{"formula": "one adsorbed Ru atom on an Zn(0001) substrate", "xc": "r2SCAN+rVV10", "closest Zn separation at the diffusion saddle point (lowest-barrier hop) [Å]": 2.40, "height h at the TS of the most favorable hop, above the top atom of the clean surface [Å]": 1.60, "Bader partial charge at the lowest-barrier hop's transition state [e]": -0.26, "absolute Hirshfeld spin moment of the adatom at the saddle point of the easiest hop [Bohr magnetons]": 1.66}
{"formula": "lone Zn adatom on a single pseudomorphic Zn layer supported on Cu(111)", "xc": "r2SCAN+rVV10", "remark": "the added element's arrangement is assumed", "closest Zn separation at the diffusion saddle point (lowest-barrier hop) [Å]": 2.50, "height h at the TS of the most favorable hop, above the top atom of the clean surface [Å]": 1.96, "Bader partial charge at the lowest-barrier hop's transition state [e]": 0.10, "absolute Hirshfeld spin moment of the adatom at the saddle point of the easiest hop [Bohr magnetons]": 0.00}